Computed values

crystal & space group & method & remark & E$_{form}$ [eV per atom] \\
\hline
AuSnBi & Cm & PET-OMat-S (machine-learned potential) & doubtful & -0.08 \\
TiW$_2$O$_8$ & P$\bar{3}$m1 & N12 & doubtful: it includes the strain energy of another functional's geometry & -2.28 \\